{"compound": "V4O9Br", "space_group": "No. 1", "system": "widely separated impurity pair", "method": "HSE06", "calculated widest gap near the Fermi level [eV]": 1.388, "calculated gap between filled and empty levels [eV]": 0.673, "net spin moment of the cell [μB]": 2, "largest spin moment on one atom [μB]": 0.616}
{"compound": "Pb2O3", "space_group": "R-3", "method": "GW (G0W0 from r2SCAN)", "calculated widest gap near the Fermi level [eV]": 1.895, "calculated gap between filled and empty levels [eV]": 1.895}